r²SCAN predicts that an In atom (bonded to 5 O; to 6 O without the defect; 3.65 Å from the defect) at interstitial H (charge -1; as H on metal; nearest metals Ga at 1.7 Å, Ga at 1.9 Å, Ga at 2.8 Å, Ga at 2.9 Å and In at 3.3 Å) in amorphous multicomponent oxide with In, Ga and Zn cations in a mole ratio of 3:2:1 (remark: not checked against measurements; a learned potential made the glass; usually not the lowest form at this charge; without the cell's charged background, about 0.2 eV higher per unit of positive charge; with the core hole its sign may differ) has an initial-state In 1s core-level shift (CLS) from the mean In binding energy in the defect-free film of 0.11 eV and an initial-state In 1s core-level shift (CLS) from the same atom's binding energy in the pristine structure of 0.08 eV.